DFT results

Li5CuO3 in Immm was studied in r²SCAN, where its formation energy equals -1.67 eV per atom.
MgB2Te2Cl2 in P3m1 was studied in r2SCAN+rVV10, where its density equals 4.11 g/cm³, its energy above competing phases equals 98 meV/atom and its cohesive energy equals 4.01 eV/atom.
Bi<sub>3</sub>O<sub>3</sub>(OH)Cl<sub>2</sub> in P1, No. 1 was studied in r²SCAN, where its formation energy equals -1.27 eV per atom.
Within HSEsol, CsTlGe2Br6 in Fm-3m is found to have a formation energy of -0.93 eV per atom.
Experiment gives NiSn (phase not stated) a formation enthalpy of -62.7 kJ/mol (298 K). Within GGA-PBE, NiSn in P6/mmm, No. 191 is found to have a formation energy of -0.21 eV per atom.
When TiCl2 (P-3m1) is measured, the density is 3.13 g/cm³ (298 K). CdI2-type TiCl2 in P-3m1 was studied in r2SCAN+rVV10, where its density equals 3.03 g/cm³ and its cohesive energy equals 4.38 eV/atom.
MgIr<sub>3</sub>B<sub>2</sub> in P6/mmm, No. 191 was studied in r²SCAN, where its density equals 13.14 g/cm³, its energy above competing phases equals 94 meV/atom, its cohesive energy equals 6.25 eV/atom and its states at Fermi level equals 0.17 per eV per atom.
Within r2SCAN, of the electrons alone, CsPF6 in R-3m is found to have a refractive index of 1.394 and a birefringence of 0.014.